Calculated properties

Ca2PdPtAu2Al4 in Amm2 | DFT-PBEsol | bulk modulus K 93 GPa
CrMnCoSi in F-43m | MACE-MPA-0 (machine-learned potential) | bulk modulus K 157 GPa
RuPb2 in I4/mcm | DFT-HSE06 | bulk modulus K 104 GPa
ordered InGa0.5Al0.5O3 in R-3 | SevenNet-0 (machine-learned potential) | bulk modulus K 138 GPa